compound & space group & system & theory & remark & result \\
\hline
Ag$_6$CsRbTe$_4$ & C2/m, monoclinic & -1.6% uniaxial strain along [001] & DFT (PBEsol) & - & strain energy 0.416 meV per atom; applied uniaxial stress (σ > 0 for tension) -0.227 GPa \\
NiO & Fm$\bar{3}$m, cubic & +1.6% biaxial strain in the (001) plane, other dimensions held & SevenNet-0 (machine-learned potential) & not the ground state & strain energy 4.862 meV per atom; mean in-plane stress σ$_∥$ (positive = tensile) 5.144 GPa \\
Fe$_{13}$Ge$_3$ & Pm$\bar{3}$m, cubic & +0.75% biaxial strain in the (001) plane & DFT (r2SCAN) & doubtful & strain energy -0.173 meV per atom; mean in-plane stress σ$_∥$ (positive = tensile) -0.070 GPa \\
SSb & P$\bar{3}$m1, trigonal & +1% biaxial strain in the (0001) plane, other dimensions held & rVV10 & - & strain energy 1.954 meV per atom; mean in-plane stress σ$_∥$ (positive = tensile) 1.158 GPa \\
Br$_6$CrCs$_2$ & Fm$\bar{3}$m, cubic & +1% uniaxial strain along [110] & PET-OMat-S (machine-learned potential) & - & strain energy 0.079 meV per atom; applied uniaxial stress (σ > 0 for tension) 0.074 GPa \\
Bi$_4$GeSnTe$_8$ & Cm, monoclinic & +1.5% uniaxial strain along [010] & r2SCAN+D3(BJ) & - & strain energy 1.133 meV per atom; applied uniaxial stress (σ > 0 for tension) 0.738 GPa \\
ordered Ga$_{0.875}$Al$_{0.125}$S & P3m1, trigonal & +2% biaxial strain in the (0001) plane & MACE-MPA-0+D3(BJ) (machine-learned potential) & - & strain energy 7.495 meV per atom; mean in-plane stress σ$_∥$ (positive = tensile) 2.555 GPa \\
Fe$_7$InN$_2$ & Fm$\bar{3}$m, cubic & +0.75% biaxial strain in the (001) plane & hybrid DFT (HSE06) & doubtful & strain energy 0.786 meV per atom; mean in-plane stress σ$_∥$ (positive = tensile) 1.478 GPa \\
Cu$_6$MoS$_8$Sn & F$\bar{4}$3m, cubic & +1.8% shear strain between [110] and [001] & MACE-MPA-0 (machine-learned potential) & - & strain energy 0.548 meV per atom; stress in shear 0.486 GPa \\
Ca$_3$GaZn$_2$ & P$\bar{3}$m1, trigonal & +1% biaxial strain in the (10-10) plane, other dimensions held & MACE-MPA-0 (machine-learned potential) & - & strain energy 1.192 meV per atom; mean in-plane stress σ$_∥$ (positive = tensile) 0.750 GPa \\
AgCN & R3m, rhombohedral & -0.5% biaxial strain in the (11-20) plane & PET-OMAD-S+D3(BJ) (machine-learned potential) & doubtful: it relaxed to a cell whose proportions differ from the given one's by over 8% & strain energy 0.575 meV per atom; mean in-plane stress σ$_∥$ (positive = tensile) -1.266 GPa \\
rock-salt PbTe & Fm$\bar{3}$m, cubic & +1.2% shear strain between [110] and [001] & rSCAN & - & strain energy 0.243 meV per atom; stress in shear 0.188 GPa \\
ordered GeTe$_{0.5}$Se$_{0.5}$ & P4/mmm, tetragonal & +1% uniaxial strain along [110] & rev-vdW-DF2 & - & strain energy 1.145 meV per atom; applied uniaxial stress (σ > 0 for tension) 1.542 GPa \\
Ni$_4$W & I4/m, tetragonal & +2.4% uniaxial strain along [110], other dimensions held & PET-OMat-S (machine-learned potential) & - & strain energy 6.513 meV per atom; applied uniaxial stress (σ > 0 for tension) 7.285 GPa \\
In$_7$Te & Fm$\bar{3}$m, cubic & -1.5% uniaxial strain along [110] & MACE-MPA-0 (machine-learned potential) & - & strain energy 0.234 meV per atom; applied uniaxial stress (σ > 0 for tension) -0.179 GPa \\
2H graphite (C) & - & +1.5% shear strain between [11-20] and [0001] & DFT-LDA & - & strain energy 0.033 meV per atom; stress in shear 0.084 GPa \\
Cd$_4$S$_4$SeZn & P1, triclinic & -0.5% uniaxial strain along [010] & DFT (r2SCAN) & - & strain energy 0.137 meV per atom; applied uniaxial stress (σ > 0 for tension) -0.270 GPa \\
BNi$_2$ & I4/mcm, tetragonal & +4.5% shear strain between [001] and [100] & PET-OMAD-S (machine-learned potential) & - & strain energy 4.848 meV per atom; stress in shear 4.073 GPa \\
AgNaS$_4$SnZn & I$\bar{4}$, tetragonal & +2% biaxial strain in the (100) plane & DFT (PBEsol) & - & strain energy 2.347 meV per atom; mean in-plane stress σ$_∥$ (positive = tensile) 0.832 GPa \\
anti-ReO3 Cu$_3$N & - & -0.8% biaxial strain in the (110) plane & r2SCAN+D3(BJ)-ATM & - & strain energy 0.974 meV per atom; mean in-plane stress σ$_∥$ (positive = tensile) -1.463 GPa \\
Ag$_5$Pt$_3$ & Cmmm, orthorhombic & +4.5% shear strain between [100] and [010] & EAM (force field) & - & strain energy 5.172 meV per atom; stress in shear 2.390 GPa \\
chalcopyrite CuInSe$_2$ & - & +1.8% shear strain between [001] and [100] & PET-OMAD-S (machine-learned potential) & - & strain energy 0.769 meV per atom; stress in shear 0.553 GPa \\
O$_2$V & Cmcm, orthorhombic & +2.25% biaxial strain in the (001) plane & PET-OMat-S (machine-learned potential) & - & strain energy 7.924 meV per atom; mean in-plane stress σ$_∥$ (positive = tensile) 4.507 GPa \\
AgAlCdTe$_3$ & Cm, monoclinic & +0.8% biaxial strain in the (001) plane & PET-MAD-S 1.6 (machine-learned potential) & - & strain energy 0.720 meV per atom; mean in-plane stress σ$_∥$ (positive = tensile) 0.430 GPa \\
Nb$_3$Si$_2$ & P4/mbm, tetragonal & +1.6% biaxial strain in the (100) plane & MACE-MPA-0 (machine-learned potential) & - & strain energy 9.003 meV per atom; mean in-plane stress σ$_∥$ (positive = tensile) 5.574 GPa \\
NbP2 & C2/m & +3% biaxial strain in the (001) plane, other dimensions held & WC & - & strain energy 32.51 meV per atom; mean in-plane stress σ$_∥$ (positive = tensile) 10.15 GPa \\
BiN2F5 & Immm & +1.5% biaxial strain in the (100) plane & r2SCAN+D3(BJ) & - & strain energy -0.739 meV per atom; mean in-plane stress σ$_∥$ (positive = tensile) 0.290 GPa \\
Hg$_3$PbSSe$_3$ & P3m1, trigonal & -4.5% biaxial strain in the (0001) plane, other dimensions held & DFT (r2SCAN) & - & strain energy 42.09 meV per atom; mean in-plane stress σ$_∥$ (positive = tensile) -5.185 GPa \\
Ge-III & - & +0.5% biaxial strain in the (001) plane & MACE-MPA-0 (machine-learned potential) & - & strain energy 0.483 meV per atom; mean in-plane stress σ$_∥$ (positive = tensile) 0.700 GPa \\
GaLi$_2$Rh & F$\bar{4}$3m, cubic & -2.4% biaxial strain in the (001) plane & DFT (PBEsol) & doubtful & strain energy 4.843 meV per atom \\
AsGaSZn & R3m, rhombohedral & -0.8% biaxial strain in the (0001) plane & r2SCAN+D3(BJ)-ATM & - & strain energy 1.442 meV per atom; mean in-plane stress σ$_∥$ (positive = tensile) -1.398 GPa \\
Mg2Au2Ga & Immm & +3% biaxial strain in the (010) plane, other dimensions held & PET-MAD-S 1.6 (machine-learned potential) & - & strain energy 16.27 meV per atom; mean in-plane stress σ$_∥$ (positive = tensile) 4.341 GPa \\